We ran ωB97M-V/SMD//B3LYP-D4 on the second intermediate for Si-N bond breaking in wet etching of silicon nitride by aqueous H<sub>2</sub>PO<sub>4</sub>⁻ (cluster model Si(NH<sub>2</sub>)<sub>2</sub>(OH)-NHSiH<sub>3</sub>) (3 further explicit waters, etchant at 1 mol/L, associative path; at this point: adduct) and found that its Wiberg bond order between the central Si and the leaving N is 0.41, its IAO charge on the central Si atom is 1.78 e and its IAO atomic charge on the departing N atom is -0.95 e.
We ran transition-state theory on HSE06-D3(BJ)//r2SCAN+rVV10 on the reaction [C2H3O2]* + Mo(PhEt)2 → [C2H3O2]Mo(PhEt)* + PhEt (Mo(PhEt)2 = bis(ethylbenzene)molybdenum) at a full inhibitor layer of acetic acid (bound by AcOH + OH* → C2H3O2* + H2O; 3.4 per nm²), less one molecule per cell, on amorphous SiO2 with 4.1 OH per nm² (1.45 nm² cell, gas at 10 Pa) (remark: not checked against measurements; a structure isn't fully relaxed; from a constrained structure, not a true saddle; one patch of a glass that a learned potential made; the constraint may raise the top; the products lie above the transition state; the separated products may be too high; the slab has a lower form; with estimated vibrations) and found that its log10 of the net turnover frequency in s⁻¹ at 150 °C, neglecting competing reactions is -20.4, its log10 of the net turnover frequency in s⁻¹ at 250 °C, neglecting competing reactions is -16.2 and its log10 of the net turnover frequency in s⁻¹ at 350 °C, neglecting competing reactions is -13.4.
When Ti-doped tetragonal ZrO<sub>2</sub> (P42/nmc) with 6.25% of the cation sites substituted (0% biaxial strain relative to the polar phase's (001) plane, lowest-energy orientation for this phase, one Zr<sub>30</sub>Ti<sub>2</sub>O<sub>64</sub> SQS cell) is calculated with LDA (remark: not checked against measurements), the mean high-frequency relative permittivity is 5.62.
When vacant O site in amorphous Ga–Zn oxide (Ga:Zn = 1:5) (150-atom supercell, sample 3) is calculated with HSE06 + transition-state theory with r2SCAN prefactors (remark: a learned potential made the glass; not checked against measurements), the E<sub>a</sub>(D) of the defect (q = +2, 100–400 °C) is 1.78 eV and the log10 of the Arrhenius prefactor of the diffusivity in cm²/s for charge +2 between 100 and 400 °C is -1.9.
We ran r2SCAN on Nb-doped β-Ga<sub>2</sub>O<sub>3</sub> (C2/m, 2.5% of Ga sites substituted, 9.5×10²⁰ cm⁻³) (r2SCAN cell dimensions of the dopant-free crystal, periodic neutral dopants on 6-coordinate sites with O ligands, local point group m, spin-orbit effects excluded) (remark: not checked against measurements; dopant states pin the Fermi level, so the carrier count is an estimate) and found that its energy change from undoped to doped crystal for the lowest majority-spin sublevel of the conduction band minimum is -0.131 eV, its share of spectral weight held by the lowest level resulting from the splitting of the majority-spin CBM is 12 %, its change in energy on doping of the second-lowest component of the split majority-spin conduction band edge is 0.063 eV and its spectral weight of the second-lowest level into which the conduction band edge splits (majority spin) is 85 %.
We ran r2SCAN+rVV10 on SiMe3(NMe2) adsorbed on fluorinated α-Al2O3(0001), with 15.3 bridging F per nm² (coverage 0.73 per nm², intact) and found that its adsorbate charge state from Bader charge analysis (net charge, electron gain negative) is 0.04 e and its vacuum level shift ΔE<sub>vac</sub> due to adsorption is -0.11 eV.
We ran one-shot HSE06 on r2SCAN+rVV10 orbitals and geometries on an m-ZrO<sub>2</sub> (010) slab in vacuum (P21/c, 7 cation layers) (zero adsorbate coverage) (remark: not checked against measurements) and found that its surface formation energy (mean of both faces) is 1.33 J/m2 and its energy with respect to the bulk monoclinic (P21/c) phase is 317.5 meV per cation.
When the reaction Co(CO)4* → Co(CO)3* + CO* on Si-terminated CoSi2(111) precovered with 3.6 CO per nm² (surface cell area 1.12 nm²) is calculated with optB88-vdW//rev-vdW-DF2 (remark: the same calculation in rev-vdW-DF2 missed its lab check on clean surfaces' barriers; the barrier may be far too high, as the top wasn't joined to the reactant; no saddle, as the path falls straight to the products), the top of the proposed energy profile, referenced to the adsorbed reactant is 0.19 eV and the barrier along the proposed path, relative to the gas-phase reactant is -1.52 eV.
We ran r2SCAN on an In atom (bonded to 6 O; to 5 O without the defect; 2.99 Å from the defect) at interstitial H (charge -1; as H on metal; nearest metals Ga at 1.8 Å, In at 2.1 Å, Zn at 2.6 Å, Zn at 2.7 Å and In at 3.0 Å) in non-crystalline In–Ga–Zn oxide with [In]:[Ga]:[Zn] = 2:1:1 (remark: such values missed their lab check, which had only other elements; a learned potential made the glass; usually not the lowest form at this charge) and found that its ¹¹⁵In NQCC (C_Q) is 242 MHz and its EFG tensor asymmetry is 0.15.
When the initial uptake of bis(ethylcyclopentadienyl)ruthenium after the inhibitor hexafluoroacetylacetone (enol) (100 Pa; a full layer wherever it stays) on bare TiN(100) versus amorphous Si3N4 with 4.3 NH2 and 4.3 NH per nm² (precursor at 10 Pa) is calculated with transition-state theory on r2SCAN+rVV10 (no better than guessing on published processes) (remark: this method missed its lab check on sticking probabilities; first steps on ideal surfaces, not a film's selectivity; one patch of a glass that a learned potential made; the slab has a lower form; this approach missed its lab check on selectivity; uptake on TiN(100) may be too low), the log₁₀(r(TiN(100))/r(Si<sub>3</sub>N<sub>4</sub>)), T = 150 °C is 7.4, the log₁₀(r(TiN(100))/r(Si<sub>3</sub>N<sub>4</sub>)), T = 250 °C is 5.1 and the log₁₀(r(TiN(100))/r(Si<sub>3</sub>N<sub>4</sub>)), T = 350 °C is 3.5.
When the gas-phase addition of CH<sub>3</sub>OH to MoO<sub>2</sub>Cl<sub>2</sub> to form MoO(CH<sub>3</sub>O)(OH)Cl<sub>2</sub> is calculated with ωB97X-D3(BJ), the Hirshfeld charge of the molybdenum atom in the product is 0.91 e.
We ran PBEsol on rescaled r2SCAN geometries on one boron atom introduced into the amorphous MoN structure (in one cell, at the highest saddle of the easiest endless path, with nearby atoms N 2.09, Mo 2.10, Mo 2.16, Mo 2.19, Mo 2.19, Mo 2.22 Å away, without zero-point energy) (remark: not checked against measurements; for H in metallic glasses such barriers are mostly above the measured ones; a learned potential made the glass) and found that its activation energy of permeation (per atom, from α-rhombohedral B) is 1.39 eV and its activation energy for diffusion is 1.53 eV.
When interstitial Ru in monoclinic HfO2 (P21/c) (with the pure elements as reservoirs) is calculated with HSE06 (remark: a lower state may be missing; a hybrid suits this metal reservoir poorly; not checked against measurements), the E<sub>form</sub> (E<sub>F</sub> at midgap) is 3.85 eV, the most stable charge state with the Fermi level at midgap is 1 e, the defect formation energy of the +4 charge state for E<sub>F</sub> at the valence band edge is -4.45 eV, the defect formation energy of the +3 charge state for E<sub>F</sub> at the valence band edge is -3.48 eV, the defect formation energy of the +2 charge state for E<sub>F</sub> at the valence band edge is -1.66 eV and the defect formation energy of the +1 charge state for E<sub>F</sub> at the valence band edge is 1.01 eV.
We ran HSE06 on r2SCAN geometries on an O atom (bonded to 1 In and 3 Zn; 3.32 Å from the defect) at an O vacancy holding one H (charge -1; as H on metal; the missing O was bonded to 1 In, 1 Ga and 2 Zn; nearest metals Zn at 1.8 Å, In at 2.0 Å, Ga at 2.2 Å, Zn at 2.3 Å and In at 3.4 Å) in amorphous InGaZnO4 (cooled at 270 K/ps) (remark: such values missed their lab check; a learned potential made the glass; it may ionize in a larger cell; metals trap two of the electrons, and in HSE06 such forms are almost never as stable as charge +1; includes a lasting rearrangement of the glass) and found that its ¹⁷O quadrupole coupling C_Q (eQV_zz/h) is 2.71 MHz.
We ran B3LYP-D4/C-PCM on the intermediate in the aqueous cleavage of the In-N bond of InCl2(H2O)-NH2 (a cluster model of InN) by HCl (3 further explicit waters, etchant at 1 mol/L, its parts already together, a path on which the metal first binds the new group; at this point: with the bond whole and a new group other than water on the metal) and found that its length of the In–N bond to the leaving group is 2.268 angstrom.
When interstitial H in BN (F-43m) (charge 0, spin 1/2, about C3v symmetry, nucleus: B with 4 N at 1.56 to 1.58 Å, 2.59 Å from the atom with the most spin, mean of 6 alike) is calculated with r2SCAN on HSE06 geometries (remark: in a test radical the isotropic part was over 25% off the all-electron value), the ¹¹B Fermi contact term A<sub>iso</sub> is 5.21 MHz and the dipolar hyperfine coupling T of ¹¹B (A∥ = a<sub>iso</sub> + 2T) is 0.97 MHz.
When the reaction Si-O + H2 → Si-H + H-O of one molecule with one Si-O bond in OSG (SiCOH) with two methyl groups per three Si atoms (modeled as Si<sub>27</sub>C<sub>18</sub>O<sub>45</sub>H<sub>54</sub>) (single site chosen for a low-energy transition state: bond length 1.63 Å, Si under attack with 3 O and 1 C neighbors, departing O with 2 Si neighbors and a bond angle of 134°) is calculated with rev-vdW-DF2 on r2SCAN+rVV10 geometries (remark: barely checked against measurements; the glass is a bond-switching model; probably about 0.2 eV too low, to judge by coupled cluster on molecules), the relative TS energy ΔE<sub>TS</sub> (w.r.t. the gas-phase reactant and guest-free glass) is 2.35 eV and the ΔE‡ relative to the molecule's lowest minimum beside the bond is 2.28 eV.
We ran r2SCAN on a Ga atom (bonded to 4 O at 1.83 to 1.88 Å) (the higher in coupling of 2 such) in non-crystalline In–Ga–Zn oxide with [In]:[Ga]:[Zn] = 1:2:1 (defect-free, melt-quenched sample 2) (remark: such values missed their lab check; a learned potential made the glass) and found that its ⁷¹Ga quadrupole coupling constant (C_Q) is 11.5 MHz and its EFG tensor asymmetry is 0.86.
When an Al atom (bonded to H and 3 Cl) of intact adsorbed AlCl3 on H-terminated Si<sub>0.5</sub>Ge<sub>0.5</sub>(100)-(2×1) (one H per dimer atom) (θ = 0.82 nm⁻²) is calculated with r2SCAN on r2SCAN+rVV10 geometries (remark: one random arrangement of the alloy), the Bader effective charge of aluminum in the ground state is 2.35 e, the QTAIM charge of Al in the presence of the core hole, including the hole's charge is 2.43 e and the adsorbate's uptake of Bader electrons in response to core ionisation (overstates the charge transfer) is 0.25.
We ran RPBE//rev-vdW-DF2 on the reaction CH<sub>3</sub>CH<sub>2</sub>OH* + Cl* → CH<sub>3</sub>CH<sub>2</sub>O* + HCl* on the Rh(111) surface (remark: not checked against measurements) and found that its ΔE of reaction with adsorbates at infinite separation is 1.26 eV.
We ran r2SCAN on Y<sub>3</sub>In<sub>5</sub> (No. 63) (DFT-r2SCAN optimised structure, b<sub>0</sub> < a<sub>0</sub> < c<sub>0</sub>) and found that its G/A (ballistic) across (001) is 0.335 ×10¹⁵ S/m², its G/A (ballistic) across (100) is 0.348 ×10¹⁵ S/m², its G/A (ballistic) across (010) is 0.265 ×10¹⁵ S/m², its G/A (ballistic) across (110) is 0.302 ×10¹⁵ S/m², its G/A (ballistic) across (101) is 0.331 ×10¹⁵ S/m² and its G/A (ballistic) across (011) is 0.303 ×10¹⁵ S/m².
We ran detailed balance with unit sticking on RPBE//rev-vdW-DF2 on PF3 adsorbed on Si-terminated Mo3Si(110) (remark: the same calculation in rev-vdW-DF2 missed its lab check on binding energies) and found that its desorption rate constant at 200 °C, log10(k/s⁻¹) is 8.3, its desorption rate constant at 300 °C, log10(k/s⁻¹) is 9.7 and its desorption rate constant at 400 °C, log10(k/s⁻¹) is 10.6.
We ran r2SCAN+rVV10 on monoclinic ZrO<sub>2</sub>, space group P21/c, with Y on 3.12% and Ta on 3.12% of cation sites (relaxed lattice parameters and positions (zero stress), one Zr<sub>30</sub>YTaO<sub>64</sub> SQS, no configurational averaging) and found that its mass per unit volume is 5.966 g/cm^3 and its effective polar vibrational mode frequency is 346 cm^-1.
When MoF<sub>6</sub> on fluorinated wurtzite ZnO(10-10), surface F density 11.9 × 10¹⁴ cm⁻² (molecularly adsorbed at 0.75 per nm²) is calculated with ωB97M-V//r2SCAN+rVV10 (remark: not checked against measurements; partly dissociated, with a bond stretched by over 18%; the surface is metastable, as it has a lower form; at best metastable, as a reacted form is lower in r2SCAN+rVV10; a bond of the surface opens), the E<sub>ads</sub> (negative for stable adsorption) is -1.26 eV.